formula; space group; case; functional; ΔE_Q(Ir) [mm/s]; electric field gradient (EFG) V_zz at iridium nuclei [×10²¹ V/m²]; Ir quadrupolar asymmetry parameter η_Q
La2IrZn2; C2/m, no. 12; 193Ir Mössbauer spectroscopy; DFT (r2SCAN); -3.91; -25.2; 0.22